Computed values

Q: What does r²SCAN give for tetragonal Pd$_5$AgBi$_2$ in No. 139?
A: The lightness in the CIE L*a*b* color space is 83, the colour parameter a* is -1, the CIELAB b* (+ yellow, − blue) is 3 and the C* value in CIELAB color space is 3.

Q: What does r²SCAN+rVV10 give for hexagonal Eu(SH)I in No. 186?
A: The mean energy of the filled sulfur 3p states measured from the valence band edge is -4.55 eV, the number of electrons in occupied 5p states per I atom is 5.3 and the mean energy of the filled iodine 5p states measured from the valence band edge is -3.93 eV.

Task: estimate the r²SCAN result for cubic Fe$_2$NbGe in No. 225.
Answer: ⟨q$_{Bader}$⟩(Fe) -0.22 e, ⟨q$_{Bader}$⟩(Nb) 0.93 e and ⟨q$_{Bader}$⟩(Ge) -0.48 e

Q: What does r²SCAN+U give for monoclinic GeV$_3$O$_9$ in No. 9?
A: The effective density of states at the valence band edge at room temperature is 2.5e+20 cm^-3, the splitting between the top valence band and the next same-spin band is 0.06 eV and the separation of the valence-band edges of the two spin channels is 2.11 eV.